Simulation summary

When a substitutional carbon impurity at the nitrogen site (C_N) in antiperovskite Mg₃BiN (at the chemical potential limit most favorable to the defect) is calculated with r²SCAN with HSE06 band edges, the ΔEf(q = 0) with the Fermi energy at the VBM is 1.35 eV and the ΔEf(q = -1) with the Fermi energy at the VBM is 1.41 eV.
When tetragonal FePd₃Pt₄(001) surface (I4/mmm) (outermost layer 2 Pt, subsurface FePd) is calculated with r2SCAN meta-GGA, the vacuum work function is 5.37 eV.
We ran r2SCAN meta-GGA on the (100) surface of GaRuSbO6 (P42nm) (ending in O (out of 3 O) over 2 O (out of 3 O) and GaRuSb, from the bulk band edges) and found that its ionization energy is 6.06 eV.
We ran r2SCAN meta-GGA on monoclinic tin hexathiohypodiphosphate(010) surface (P2₁/c) (outermost layer S, subsurface S) and found that its Δz of surface S (positive away from the slab center) is -0.03 angstrom.
We ran PBE0 on a hafnium–molybdenum defect pair (Hf_In–Mo_In) in c-indium sesquioxide (remark: Hf_In–Mo_In(+4) may not be converged) and found that its (4+/3+) CTL above the VBM is 1.69 eV.
We ran r²SCAN+U on orthorhombic InWO₄(111) surface (Cmmm) (outermost layer O, subsurface O and InW, from the bulk band edges) and found that its ionization energy is 5.68 eV.
We ran r²SCAN+rVV10 on Al2S3 (Cmc21) and found that its E_exf is 17.1 meV/Å², its exfoliation energy is 36 meV/atom, its monolayer ionization energy is 7.21 eV and its monolayer electron affinity χ is 3.60 eV.
When a random alloy of Cd₀.₇₅Sn₀.₂₅S (P6₃mc) is calculated with r²SCAN+rVV10 (remark: The cell didn't keep the structure that is given, since its atoms moved up to 2.0 Å from their sites and it was strained by 5%, so its values are those of a distorted form), the mixing enthalpy ΔH_mix is 14.7 meV/atom, the enthalpic interaction parameter is 0.157 eV per shared site, the crystal density is 4.74 g/cm^3 and the unit-cell volume increase over the Vegard value is -2.6 %.
We ran r²SCAN+rVV10 on a random alloy of In₀.₇₃₃Ru₀.₂₆₇Sb (F4̄3m) and found that its average volume per atom is 31.7 Å3/atom.
When a random alloy of Ru₀.₂₃₃Rh₀.₇₆₇Al (Pm3̄m) is calculated with r2SCAN meta-GGA, the mixing enthalpy ΔH_mix is -48.6 meV/atom, the enthalpic interaction parameter is -0.543 eV per shared site, the crystal density is 8.16 g/cm^3 and the unit-cell volume increase over the Vegard value is -0.3 %.
When an indium vacancy defect (Vac_In) in orthorhombic CuInZrSe₃ (Cmcm) (at the chemical potential limit most favorable to the defect) is calculated with r²SCAN with HSE06 band edges, the formation energy with the Fermi level at midgap is -0.27 eV.
We ran HSE06 hybrid DFT on an aluminum–carbon defect pair (Al_Si–C_N) in sinoite (disilicon dinitride oxide) (remark: shallow levels aren't counted) and found that its lowest stable q is -2 e.
We ran r²SCAN with HSE06 band edges on a substitutional samarium impurity at the strontium site (Sm_Sr) in monoclinic strontium selenate (P2₁/c) and found that its spectral width of the emission at T = 300 K (h⁺ capture, initial q = -1) is 0.74 eV.
When monoclinic Pr₂Ta₂O₇Cl₂(100) surface (C2/m) (outermost layer Cl (out of OCl), subsurface Pr, O (out of OCl) and O) is calculated with r2SCAN meta-GGA, the Δz of surface Cl (positive away from the slab center) is -0.14 angstrom.
When hexagonal cesium manganese triiodide(101̄1) surface (P6₃/mmc) (outermost layer half a plane of I, subsurface Mn, from the bulk band edges) is calculated with r²SCAN+U+rVV10, the ionization energy is 6.67 eV.
When beta-cuprous thiocyanate(213̄0) surface (P6₃mc) (outermost layer CuSCN, subsurface CuSCN, from the bulk band edges) is calculated with HSE06 hybrid DFT, the electron affinity (EA) is 2.60 eV.
When tetragonal SrRuO₄(101) surface (I4₁/a) (outermost layer O, subsurface O, Ru and O, from the bulk band edges) is calculated with HSE06 hybrid DFT, the ionization energy is 7.88 eV.
When tetragonal NaLi₃(NH₂)₄(112) surface (I4̄) (outermost layer LiH, subsurface LiH and NH₂, from the bulk band edges) is calculated with HSE06 hybrid DFT, the electron affinity (EA) is 1.00 eV.
We ran r2SCAN meta-GGA on a neutral selenium vacancy defect (Vac_Se) in orthorhombic Ag₃PSe₄ (Pmn2₁) (Wyckoff position 2a at (0, 0.81, 0.07), Se-rich limit) and found that its defect formation enthalpy ΔHf is 1.03 eV.
When a (011) slab of monoclinic BaMoO₃(SeO₃) (P2₁/c) (outermost layer O, subsurface half a plane of O and O, from the bulk band edges) is calculated with HSE06 hybrid DFT, the ionization energy is 7.69 eV.
We ran r2SCAN meta-GGA on monoclinic CaBi₂RhO₆(101̄) surface (P2₁/c) (outermost layer 2 O, subsurface O) and found that its surface energy σ is 0.91 J/m².
We ran r²SCAN+rVV10 with HSE06 band edges on Si on Ga's site in GaAl4Sb5 (Imm2) and found that its zero-phonon line for hole capture in charge state -1 is 1.24 eV and its dFC (hole capture, initial charge state -1) is 1.14 eV.
We ran r²SCAN with HSE06 band edges on a substitutional aluminum impurity at the tellurium site (Al_Te) in orthorhombic tellurium(IV) oxide (Fdd2) (at the chemical potential limit most favorable to the defect) (remark: further charges may be stable) and found that its ΔEf(q = -1) with the Fermi energy at the VBM is 3.33 eV, its ΔEf(q = -2) with the Fermi energy at the VBM is 7.23 eV and its ΔEf(q = -3) with the Fermi energy at the VBM is 10.19 eV.
We ran r2SCAN meta-GGA on orthorhombic ordered K₀.₇₅Li₀.₂₅Si(010) surface (Pnma) (outermost layer half a plane of Li, subsurface K) and found that its surface energy σ is 0.37 J/m².